Simulation summary

Q: What does r2SCAN+rVV10 give for NaHgSb (sodium mercury antimonide) in P63mc, no. 186?
A: The Hg quadrupolar coupling magnitude is 62.8 MHz and the highest-frequency Hg NQR line is 31.4 MHz.

Q: What does r2SCAN give for LaIrPd in Imma?
A: The Ir quadrupolar coupling magnitude is 453 MHz and the highest-frequency Ir NQR line is 227 MHz.

Task: estimate the r2SCAN+rVV10 result for TlAgHgS2 (thallium silver mercury sulfide) in C2/m, no. 12.
Answer: Hg quadrupolar coupling magnitude 527 MHz and highest-frequency Hg NQR line 265 MHz

Task: estimate the r2SCAN result for the V-Pd-Au compound V2Pd9Au in P4/mmm, no. 123.
Answer: Au quadrupolar coupling magnitude 62.7 MHz and highest-frequency Au NQR line 31.3 MHz

Q: What does r2SCAN give for BaAu2Si2 (barium gold silicide) in Fddd, no. 70?
A: The Au quadrupolar coupling magnitude is 493 MHz and the highest-frequency Au NQR line is 256 MHz.

Q: What does r2SCAN+rVV10 give for RbAuThTe3 (rubidium gold thorium telluride) in Cmcm, no. 63?
A: The Au quadrupolar coupling magnitude is 56.2 MHz and the highest-frequency Au NQR line is 28.3 MHz.

Q: What does r2SCAN give for the La-Au-In-Ga compound LaAuInGa2 in Imm2, no. 44?
A: The Au quadrupolar coupling magnitude is 66.0 MHz and the highest-frequency Au NQR line is 34.1 MHz.

Q: What does r2SCAN give for RbK3Os2O6 (rubidium potassium osmium oxide) in P-3, no. 147?
A: The Os quadrupolar coupling magnitude is 136 MHz and the highest-frequency Os NQR line is 68.2 MHz.

Q: What does r2SCAN give for Mg2InIrO6 (magnesium indium iridium oxide) in R3, no. 146?
A: The Ir quadrupolar coupling magnitude is 518 MHz and the highest-frequency Ir NQR line is 260 MHz.

Q: What does r2SCAN+rVV10 give for BiHgBr5 (bismuth mercury bromide) in C2/c, no. 15?
A: The Hg quadrupolar coupling magnitude is 247 MHz and the highest-frequency Hg NQR line is 126 MHz.

Q: What does r2SCAN give for the Mo-Ni-Ir compound MoNi2Ir in I-4m2, no. 119?
A: The Ir quadrupolar coupling magnitude is 91.4 MHz and the highest-frequency Ir NQR line is 45.7 MHz.

Q: What does r2SCAN give for V5Ru2Ir in I4/mmm?
A: The Ir quadrupolar coupling magnitude is 227 MHz and the highest-frequency Ir NQR line is 114 MHz.

Task: estimate the r2SCAN+rVV10 result for the Ba-Ir-Ga compound Ba2IrGa2 in R-3m, no. 166.
Answer: Ir quadrupolar coupling magnitude 216 MHz and highest-frequency Ir NQR line 108 MHz

Task: estimate the r2SCAN result for W2RhIr2B5 (tungsten rhodium iridium boride) in Imm2, no. 44.
Answer: Ir quadrupolar coupling magnitude 253 MHz and highest-frequency Ir NQR line 131 MHz

Q: What does r2SCAN+rVV10 give for C16H18AuCl2NO2 in P-1?
A: The Au quadrupolar coupling magnitude is 538 MHz and the highest-frequency Au NQR line is 276 MHz.

Task: estimate the r2SCAN result for the Cu-Au-Zn compound CuAu2Zn8 in C2/m, no. 12.
Answer: Au quadrupolar coupling magnitude 120 MHz and highest-frequency Au NQR line 62.8 MHz

Q: What does r2SCAN give for the Ti-Mo-Ir compound Ti8Mo2Ir in C2/m, no. 12?
A: The Ir quadrupolar coupling magnitude is 110 MHz and the highest-frequency Ir NQR line is 56.5 MHz.

Q: What does r2SCAN give for the Mo-Ir-Pt compound Mo2IrPt in Pmmm, no. 47?
A: The Ir quadrupolar coupling magnitude is 155 MHz, the highest-frequency Ir NQR line is 81.5 MHz, the electric field gradient Vzz at Pt is 7.19 ×10²¹ V/m² and the asymmetry parameter of the electric field gradient at Pt is 0.97.

Task: estimate the r2SCAN result for MgIrGe2 (magnesium iridium germanide) in Cmcm, no. 63.
Answer: Ir quadrupolar coupling magnitude 130 MHz and highest-frequency Ir NQR line 66.6 MHz

Q: What does r2SCAN give for the Sr-Au-In compound SrAuIn4 in Pmma, no. 51?
A: The Au quadrupolar coupling magnitude is 231 MHz and the highest-frequency Au NQR line is 122 MHz.

Task: estimate the r2SCAN result for Cs3Rb2OsO6 (cesium rubidium osmium oxide) in C2/m, no. 12.
Answer: Os quadrupolar coupling magnitude 358 MHz and highest-frequency Os NQR line 181 MHz

Q: What does r2SCAN give for Rb2AuGaH6 (rubidium gold gallium hydride) in Cm, no. 8?
A: The Au quadrupolar coupling magnitude is 1332 MHz and the highest-frequency Au NQR line is 666 MHz.

Q: What does r2SCAN give for Cu2Au2Bi in P4/mbm?
A: The Au quadrupolar coupling magnitude is 179 MHz and the highest-frequency Au NQR line is 89.3 MHz.

Q: What does r2SCAN give for the Ca-Y-Pd-Au compound CaYPdAu in Amm2, no. 38?
A: The Au quadrupolar coupling magnitude is 166 MHz and the highest-frequency Au NQR line is 83.8 MHz.